DFT results

1. L12 TiPd3 (Pm-3m), -2% biaxial strain in the (111) plane: DFT-HSE06 calculated bandgap energy 0.0 eV
2. trigonal barium silicide, -1% uniaxial strain along [1-100]: WC calculated bandgap energy 0.0 eV [experiment: unstrained BaSi2 (orthorhombic BaSi2 type, Pnma): band gap 1.3 eV (300 K, indirect)]
3. Sn4TiSSe9 (P3m1): DFT (LDA) (remark: doubtful: the gap is so narrow that the bands may be crossed or inverted) calculated bandgap energy 0.1 eV
4. Y2Pt2In (P4/mbm), +3% biaxial strain in the (001) plane: HLE17 calculated bandgap energy 0.0 eV